First-principles data

When the (1 1 -1) face of lanthanum molybdenum oxide (La2MoO6) (P-1) is calculated with r2SCAN, the surface formation energy is 0.15 J/m2.